Within HSE06 hybrid DFT, GaTi₂C (R3m) is found to have an atomic volume of 13.5 Å³ per atom.
AlGaYLa (Amm2) was studied in DFT (PBEsol), where its N(E) within ~0.2 eV of E_F equals 0.899 states/eV per atom, its Fermi velocity averaged over the Fermi surface equals 2.299 10⁵ m/s, its modulus of rigidity (Hill average) equals 27.71 GPa, its isotropic Young's modulus in the Voigt–Reuss–Hill (VRH) scheme equals 71.45 GPa, its direction-averaged Drude plasma frequency equals 2.385 eV and its orientationally averaged ρλ figure of merit equals 24.87 10⁻¹⁶ Ω m².
Cd₆Ni₃RhCo₂ (Immm) was studied in HSE06 hybrid DFT (remark: doubtful), where its atomic volume equals 16.0 Å³ per atom.
Ga₆In₂Se₇S (P3m1) (biaxially strained by -0.5% in the (0001) plane) was studied in r2SCAN+D3(BJ), where its lattice parameter a equals 3.774 Å, its c-axis lattice parameter equals 32.68 Å, its density equals 5.077 g cm⁻³, its average nearest-neighbor distance ⟨d_NN⟩ equals 2.480 Å, its shortest In nearest-neighbour distance equals 2.589 Å and its first-shell In bond distance (max.) equals 2.608 Å.
K₂Cs₂OI₂ (I4/mmm) was studied in WC, where its reciprocal of the direction-averaged inverse hole effective mass equals 3.028 m_e.
Within r2SCAN meta-GGA, AgK₃Rb₂O₂Te (Pmm2) (biaxially strained by +2% in the (100) plane) is found to have a computed band-gap energy of 1.70 eV.
GeSi₃C₆ (Cm) (at p = 15 GPa) was studied in rMS-RPBEl, where its atomic volume equals 9.2 Å³ per atom.
Within DFT (PBEsol), AgRbF₂ (R-3m) (remark: doubtful) is found to have a reciprocal of the direction-averaged inverse hole effective mass of 4.268 m_e.